We ran vdW-DF-cx on thallium tantalum bromide (TlTaBr6) (I-4) and found that its crystallographic density D_x is 5.40 g/cm3 and its ΔE vs. competing phases is 20 meV/atom.
We ran r2SCAN+rVV10 on rubidium lithium silver chloride (Rb2LiAgCl6) (I4/mmm) and found that its crystallographic density D_x is 3.24 g/cm3, its ΔE vs. competing phases is 49 meV/atom and its E_coh per atom is 2.98 eV per atom.